Computed values

1. Ti2Nb2CN3 in P4/mmm, (110) surface, 10.8 Å film: DFT-LDA (remark: doubtful: it includes the strain energy of another functional's geometry) surface energy per unit area 1.79 J m-2
2. Mg₃La₃PdAu₂ in P6̄2m, (101̄0) surface, film 6.7 angstroms in thickness: r2SCAN meta-GGA mean nearest-neighbour (NN) spacing 2.900 Å, film thickness t from the outermost nuclear positions 5.253 Å, shortest interatomic distance d_min 2.658 Å
3. PtAg₃ in P6̄m2, Mg_Ag (next to 12 Ag), doped with 8.33% magnesium: r2SCAN meta-GGA unit cell dimension a 2.833 Å, unit cell dimension c 9.527 Å, average distance from the dopant site to its 12 nearest neighbors 2.867 Å, relative variation of the volume per atom -0.131 %
4. ZnAl₂GeN₄ in I4̄2m, P_N, 1 in every 20 substituted: r2SCAN+D3(BJ) (remark: doubtful: the cell isn't fully relaxed) theoretical width of the largest electronic gap close to EF 2.640 eV, theoretical energy of the lowest unoccupied state relative to the highest occupied state 2.640 eV
5. RbNa₂NiO₂ in I4/mmm, (100) surface, film 6.9 angstroms in thickness: HISS largest local spin magnetic moment μ_spin 0.947 μ_B
6. IrPb₄ in P4/nbm: rev-vdW-DF2 electronic density of states near the Fermi level (within about 0.4 eV) 0.501 states/eV per atom
7. BeZn₃Se₄ in R3m, (112̄0) surface, film 5.8 angstroms in thickness: DFT (PBEsol) ionization energy 5.77 eV
8. TiMoAl₂ in Imm2, (010) surface, film 10.5 angstroms in thickness: HSE03 theoretical energy gap 0.00 eV
9. H₂AlCl₅ in P1: rev-vdW-DF2 (remark: doubtful) hole conductivity effective mass (directional harmonic mean) 4.465 m0
10. Mg₃Au₂Ag₂ in R3̄m, (0001) surface, film 13.4 angstroms in thickness: PET-MAD-S 1.6 (machine-learned potential) surface energy per unit area 1.03 J m-2
11. K2AcBiSe4 in P2/m, Sr substituting for Ac, 1 in 4: r2SCAN+SOC (remark: doubtful: it includes the strain energy of another functional's geometry) energy of substitution 2.16 eV
12. SrLaAsSe in R3m, P substituting for Se, 1 in 7: DFT (PBEsol) energy of substitution 2.36 eV
13. Mg₃Ag₄Al in R3̄m: r2SCAN meta-GGA unit cell dimension a 4.611 Å, unit cell dimension c 22.68 Å
14. M-type GdTaO4 in C2/c, Rh substituting for Ta, 1 in 4: MACE-MPA-0 (machine-learned potential) energy of substitution 9.39 eV
15. NdAl₂Ge₂ in P3̄m1, (112̄0) surface, film 6.3 angstroms in thickness: DFT (PBEsol) E_vac − EF 3.89 eV
16. Mg2Zn3S4Se in Cm, (010) surface, 7.8 Å film: HISS+SOC theoretical Eg (direct) 4.208 eV
17. Ni₂Cu₇ in P3̄1m, (101̄0) surface, film 3.7 angstroms in thickness: EAM (force field) surface energy per unit area 2.51 J m-2
18. CoNi₂Cu in I4̄m2, Cu_Ni⁰ (site 1 of 2), 36-atom simulation cell: BEEF-vdW electronic density of states near the Fermi level (within about 0.4 eV) 1.131 states/eV per atom, spin polarization P close to the Fermi level -67.54 %, total spin moment ms of the cell 24.04 μ_B, largest local spin magnetic moment μ_spin 1.687 μ_B
19. ZrCu₂Ga in P6₃/mmc, (101̄0) surface, film 3.6 angstroms in thickness: r2SCAN meta-GGA mean nearest-neighbour (NN) spacing 2.547 Å, film thickness t from the outermost nuclear positions 3.058 Å, shortest interatomic distance d_min 2.496 Å
20. pyrochlore Lu₂Sn₂O₇, La_Lu, 1 in every 8 substituted: PBEsol+D3 theoretical width of the largest electronic gap close to EF 2.760 eV, theoretical energy of the lowest unoccupied state relative to the highest occupied state 2.760 eV
21. Cs₂LiAgBr₃Cl in P4mm: r2SCAN meta-GGA hole conductivity effective mass (directional harmonic mean) 1.092 m0, median photon energy hν for optical transitions 9.105 eV
22. beta-SrCN₂, (101̄0) surface, film 4.6 angstroms in thickness: r2SCAN+SOC (remark: doubtful: it includes the strain energy of another functional's geometry) surface energy per unit area 1.00 J m-2
23. Pd₂In₃ in P3̄m1, Mo_In (11-fold site), 1 in every 18 substituted: MACE-MPA-0 (machine-learned potential) energy of substitution 2.68 eV
24. InGa4BAs6 in Pm: DFT-LDA (remark: doubtful: the cell and its end members may not have kept one structure) formation energy referenced to the Pm phases of In₅BAs₆ and Ga₅BAs₆ 11.26 meV per atom
25. Ni₅AuAgIn₅ in Cm, Cu_Ni (site 1 of 3), 1 in every 15 substituted: r2SCAN+rVV10 energy of substitution 0.22 eV
26. GaAlNAs in Pmn21, (100) surface, 8.7 Å film: mBEEF E_vac − E_CBM 3.83 eV
27. InAl₂NP₂ in Imm2: r2SCAN+D4 conduction-band effective mass 0.19 m0
28. MnCu₂Ga in Fm3̄m: SevenNet-l3i5 (machine-learned potential) (remark: without LO-TO splitting) maximum zone-center phonon frequency (no LO-TO splitting) 174 cm⁻¹
29. Co₅NiAl₆ in P2/m, (100) surface, film 6.0 angstroms in thickness: DFT (PBEsol) electronic density of states near the Fermi level (within about 0.2 eV) 0.680 states/eV per atom
30. BaAgBiTe₃ in P2₁/m, Se_Te (6-fold site), doped with 8.33% selenium: HSE06 hybrid DFT theoretical width of the largest electronic gap close to EF 1.423 eV, theoretical energy of the lowest unoccupied state relative to the highest occupied state 1.423 eV
31. CaY2Au3 in P4/mmm, Ni substituting for Au (14-fold site), 1 in 12: PET-OMat-S (machine-learned potential) energy of substitution 1.15 eV
32. ScPdAg in I4mm, Pt_Pd, 1 in every 9 substituted: HSEsol electronic density of states near the Fermi level (within about 0.4 eV) 0.441 states/eV per atom